{"formula": "ScAl", "sg": "No. 221", "case": "S at an interstitial site, P_H₂S = P_H₂ = 1 bar, solid solution only, compounds not considered", "xc": "RPBE on rescaled r2SCAN geometries", "remark": "not checked against measurements", "log10 of the sulfur solubility (atoms per host atom) at 100 °C": -3.5, "log10 of the sulfur solubility (atoms per host atom) at 400 °C": -3.1, "log10 of the sulfur solubility (atoms per host atom) at 800 °C": -2.8}
{"formula": "Mo₂C", "sg": "No. 60", "case": "S at an interstitial site, S kicks out one C and occupies its site, S₂ partial pressure of 1 bar, neglecting compound formation", "xc": "DFT-r2SCAN", "remark": "not checked against measurements; the lowest interstitial has a host atom off its site, which may take a high barrier to reach; in the undisturbed crystal it would dissolve less, bind to vacancies more strongly and perhaps move faster", "log10 of the sulfur solubility (atoms per host atom) at 100 °C": -37.6, "log10 of the sulfur solubility (atoms per host atom) at 400 °C": -23.1, "log10 of the sulfur solubility (atoms per host atom) at 800 °C": -16.3}
{"formula": "RhAl", "sg": "Pm-3m", "case": "interstitial S, under 1 bar each of H2S and H2, if no compound forms", "xc": "DFT-r2SCAN", "remark": "not checked against measurements; the small cell strains the interstitial, raising its energy", "log10 of the sulfur solubility (atoms per host atom) at 100 °C": -82.2, "log10 of the sulfur solubility (atoms per host atom) at 400 °C": -46.5, "log10 of the sulfur solubility (atoms per host atom) at 800 °C": -29.8}
{"formula": "Ni3Al", "sg": "Pm-3m", "case": "interstitial S, under 1 bar of S2, if no compound forms", "xc": "r2SCAN+rVV10 on rescaled r2SCAN geometries", "remark": "not checked against measurements; run without spin, though r2SCAN would give the crystal moments", "log10 of the sulfur solubility (atoms per host atom) at 100 °C": -13.8, "log10 of the sulfur solubility (atoms per host atom) at 400 °C": -10.4, "log10 of the sulfur solubility (atoms per host atom) at 800 °C": -8.7}